Simulation summary

compound & space group & case & functional & remark & result \\
\hline
rutile TaO2 & P42/mnm, no. 136 & - & r2SCAN+rVV10, from the Fermi surface & - & average plasma frequency ω_p 5.06 eV \\
BeB2ON2 & Cmc21, no. 36 & - & r²SCAN & - & magnetization M 0.00 μB per atom \\
NbZn2Ga & Cmcm, no. 63 & (001)-oriented surface & r²SCAN & - & specific surface energy 1.43 J/m^2 \\
AgGeSbSe3 & Cc & - & r²SCAN & - & formation energy per atom -0.21 eV/atom \\
AgCdBS3 & Cc & (11-2) surface & r2SCAN+rVV10 & perhaps lowered by a distortion & specific surface energy 0.53 J/m^2 \\
La3InSiTe7 & P63, no. 173 & - & r²SCAN & - & mean atomic volume 32.9 Å^3/atom \\
MoO3 & Pc, no. 7 & - & r2SCAN+U, at 0 K, by one route & - & P_s 61.9 μC/cm2 \\
CaCrP2O7 & P-1, no. 2 & - & r2SCAN+U & - & bulk modulus B_0 67 GPa \\
Ru3OsGa4Al4 & P3212 & - & r²SCAN & - & theoretical density 8.80 g/cm3; E_compound − E_competing phases 21 meV atom⁻¹; E_coh 4.95 eV/atom \\
AlSnGeSb & R3m, no. 160 & - & HSE06 & - & theoretical lowest direct bandgap 0.71 eV \\
CaAsP2 & P-1, no. 2 & - & HSE06 & - & theoretical energy band gap 0.00 eV \\
MgNiO2 & P4/nmm & - & r2SCAN+U & - & modulus of rigidity (G) 122 GPa; elastic modulus (E) 300 GPa \\
Fe5Co3 & Im-3m & (211) surface & r²SCAN & - & specific surface energy 2.91 J/m^2 \\
Zn6Pd3O6(BO3)2 & Cmmm, no. 65 & - & HSE06 & - & formation energy per atom -1.44 eV/atom \\
Y6Al2N & Fm-3m, no. 225 & - & r²SCAN & - & spread of the SC gap Δ(k) over the FS (r2SCAN, incl. any SOC correction) 77 %; clean-limit London penetration depth (r2SCAN, with any spin-orbit correction) 96 nm; clean-limit coherence length (r2SCAN, with any SOC correction) 49 nm; r2SCAN λ⟨ω²⟩ with spin-orbit correction where applied 409 meV²; ω_log (r2SCAN, with any SOC correction) 17.1 meV \\
H12B3P2N & Amm2, no. 38 & - & r2SCAN+rVV10 & - & mean atomic volume 8.8 Å^3/atom \\
Li2ThAs2 & P-3m1, no. 164 & - & TASK & - & theoretical E_g,dir^TASK − E_g,fund^TASK 0.24 eV \\
ZnAl3SiN5 & P2221 & - & r2SCAN, of the electrons alone, at long wavelengths & - & double refraction 0.013; refractive index n 2.120 \\
Rb3MoO4 & P21/c, no. 14 & - & r2SCAN+U & - & formation energy per atom -1.95 eV/atom \\
Li4Mg4Pt2Au2In3Al & Cmm2 & (111) surface & r²SCAN & - & specific surface energy 0.98 J/m^2 \\
C14 VBe2 & - & - & r²SCAN & - & mean atomic volume 9.7 Å^3/atom \\
MgCo2O4 & P4122, no. 91 & - & r²SCAN & - & direction-averaged CLTE at room temperature (full QHA with r2SCAN) 6.1 10⁻⁶/K; fraction of the positive contribution to thermal expansion canceled by modes with negative Grüneisen parameters at room temperature (r2SCAN) 0.00 %; lattice heat conductivity over linear thermal expansivity (λ_lat/α) at room temperature with the r2SCAN functional 5.20 MW/m \\
MoFe2Si5 & P-4n2, no. 118 & - & r²SCAN & - & maximum atomic magnetic moment μ_max 0.99 μ_B; saturation magnetization 0.00 T \\
SrN2 & I4/mmm, no. 139 & - & r²SCAN & - & modulus of rigidity (G) 38 GPa; elastic modulus (E) 98 GPa \\